Within optB88-vdW//rev-vdW-DF2, the reaction Si2H6* → SiH3SiH2* + H* on Ru/Si-terminated CsCl-type RuSi(110) (remark: the same calculation in rev-vdW-DF2 missed its lab check; it probably has a faster way to split) is found to have a transition-state energy relative to the gas-phase reactant of -2.01 eV.

Within r2SCAN+rVV10, the reaction Si-N + HBr → Si-Br + H-N of one molecule with one Si-N bond in amorphous phase of Si2N2O (one reaction site chosen for its low-lying saddle point, scissile bond 1.73 Å, target Si with a first shell of 1 O and 3 N, leaving N shared by 3 Si at 93° and 156° to the scissile bond) (remark: not checked against measurements; a learned potential made the glass) is found to have an energy of the molecular precursor state relative to the gas-phase molecule plus the empty glass of 0.62 eV.

Within r2SCAN+rVV10//rev-vdW-DF2, CH2CH adsorbed on Al-terminated Al3Ti(110) (remark: the same calculation in rev-vdW-DF2 missed its lab check) is found to have a formation energy (reference species: CH4(g), H2(g)) of 2.36 eV.

N-vacancy-assisted migration of N-site As in cubic BN (path: the lowest for long-range travel, charge +1) was studied in hybrid DFT (HSE06) (remark: not checked against measurements), where its lowest eigenvalue of the saddle-point elastic dipole tensor relative to the orientation-averaged ground state (positive for lattice expansion) equals -9.3 eV, its intermediate principal value of the saddle-point elastic dipole tensor relative to the orientation-averaged ground state (positive = expansive) equals -0.9 eV and its highest principal value of the activation elastic dipole tensor (saddle point minus orientation-averaged ground state, positive for expansion) equals 37.6 eV.

An In atom (bonded to 5 O; 2.97 Å from the defect) at an O vacancy holding two H (charge 0; as two H on metals; the missing O was bonded to 4 In; nearest metals In at 2.1 Å, In at 2.2 Å, In at 2.3 Å, In at 2.3 Å and In at 3.4 Å) in amorphous In-Ga-Zn oxide (In:Ga:Zn = 10:1:1) was studied in DFT (r2SCAN) (remark: such values missed their lab check, which had only other elements; a learned potential made the glass), where its ¹¹⁵In NQCC (C_Q) equals 177 MHz and its electric field gradient asymmetry parameter equals 0.79.

gaseous SeI2 (name: selenium diiodide) was studied in B2GP-PLYP-D3(BJ)//ωB97X-D3(BJ) (remark: not checked against measurements), where its IE_v equals 8.41 eV, its IE_ad equals 8.42 eV and its adiabatic electron affinity (AEA) equals 2.47 eV.

the reaction (Cp)* → CHCHCHCHCH* on N/Ti-terminated TiN(100) was studied in harmonic transition-state theory on r2SCAN+rVV10//rev-vdW-DF2 (remark: the same calculation in rev-vdW-DF2 missed its lab check on barriers), where its log10 of the rate constant of the forward reaction in s⁻¹ at 200 °C equals -12.7, its log10 of the rate constant of the forward reaction in s⁻¹ at 300 °C equals -8.3, its log10 of the rate constant of the forward reaction in s⁻¹ at 400 °C equals -5.3 and its log10 of the reverse rate constant in s⁻¹ at 300 °C equals 10.0.

One impact of a neutral 6.8 eV Xe atom on clean (111)-oriented platinum surface (target at 0 K, bombarded at 30° to the normal, line of incidence 0.97 and 1.60 Å from two Pt atoms in the top surface plane, depth zero at the highest host atom, negative on the vacuum side) was studied in r2SCAN molecular dynamics (remark: one trajectory, not a mean), where its E_kin,slab(t = 1.3 fs) equals 0.00 eV, its E_kin,slab(t = 24 fs) equals 0.00 eV, its E_kin,slab(t = 44.4 fs) equals 0.00 eV, its E_kin,slab(t = 65.1 fs) equals 0.01 eV, its E_kin,slab(t = 88.9 fs) equals 0.78 eV and its E_kin,slab(t = 94 fs) equals 1.45 eV.

gaseous SnHF⁺ (doublet, cation of: fluorohydridotin) was studied in ωB97X-D3(BJ), where its harmonic wavenumber of normal mode 1 of 3 in order of increasing frequency equals 422 cm-1, its harmonic wavenumber of normal mode 2 of 3 in order of increasing frequency equals 698 cm-1 and its harmonic wavenumber of normal mode 3 of 3 in order of increasing frequency equals 1447 cm-1.

Within r2SCAN-D4/SMD//B3LYP-D4 with no outer waters and a literature proton hydration energy, the reaction of [Zr(OH)4(H2O)2] with C2F3O2⁻ and H⁺ in water to give [Zr(C2F3O2)(OH)3(H2O)2] and H2O (ligand, in any protonation state: trifluoroacetate) (remark: not checked against measurements, and ωB97M-V/SMD's mean absolute error on binding constants is 8.1 log units) is found to have a decadic logarithm of Keq at 25 °C of 7.6.

Within rev-vdW-DF2, conversion of surface-bound cyclo[C(O)CCHCH2CCHCHCH2] to cyclo[C(O)CCHCHCCHCHCH2] by O adatoms, with OH* as co-product, on Rh(211) (remark: not checked against measurements) is found to have a reaction energy for separately adsorbed reactants and products of -0.39 eV.

Hf0.5Zr0.5O2 (polar orthorhombic, No. 29) doped with Al on 3.12% of cation sites and F on 1.56% of anion sites (σ = 0, single SQS configuration, Zr16Hf15AlO63F) was studied in DFT (PBEsol) (remark: not checked against measurements), where its cell parameter a equals 5.247 Å, its lattice parameter b equals 5.024 Å and its c lattice parameter equals 5.054 Å.